Computed values

Formula, Symmetry, Case, Method, Remark, Result
Ir3Se2Te4, No. 12, -, LAK, doubtful: it includes the strain energy of another functional's geometry, ΔH_f -0.35 eV/atom
WMo3Se3Te5, No. 1, "Br replacing Te (site 2 of 5), sublattice concentration 1/10", r2SCAN+rVV10, -, a-axis lattice constant 3.441 Å; cell parameter along the b axis 5.959 Å; c-axis lattice parameter 14.22 Å; mean dopant–neighbour distance over the 3 closest atoms 2.651 Å; relative variation of the volume per atom -0.768 %